{"formula": "the reaction Mo(CH2CHCH2)4* → Mo(CH2CHCH2)3(CH2CHCH)* + H* on Mo(110) precovered with 11.4 H per nm²", "case": "1.75 nm² cell", "xc": "harmonic transition-state theory on r2SCAN+rVV10//rev-vdW-DF2", "remark": "the same calculation in rev-vdW-DF2 missed its lab check on clean surfaces' barriers; any barrier to entering the layer is left out; may be too fast, as any rise to the separated fragments isn't counted", "common logarithm of the reaction probability per surface collision from the gas phase at 300 °C, layer blocking not included": 0.0}
{"formula": "step CH3CH2I* → C2H5* + I* on DMPD-precovered Ru(0001) (1.3 DMPD/nm²)", "case": "1.59 nm² cell, dmpd: 2,4-dimethylpentadienyl", "xc": "harmonic transition-state theory on r2SCAN+rVV10//rev-vdW-DF2", "remark": "the same calculation in rev-vdW-DF2 missed its lab check on clean surfaces' barriers; any barrier to entering the layer is left out; further bonds break past the saddle", "common logarithm of the reaction probability per surface collision from the gas phase at 300 °C, layer blocking not included": 0.0}
{"formula": "decomposition of surface-bound RhF6 to surface-bound RhF5 and F on Rh(111) with 5.0 coadsorbed C2H5 per nm²", "case": "1.01 nm² cell", "xc": "harmonic transition-state theory on r2SCAN+rVV10//rev-vdW-DF2", "remark": "the same calculation in rev-vdW-DF2 missed its lab check on clean surfaces' barriers; any barrier to entering the layer is left out; the slab's lower magnetic state isn't used; may be too fast, as any rise to the separated fragments isn't counted", "common logarithm of the reaction probability per surface collision from the gas phase at 300 °C, layer blocking not included": 0.0}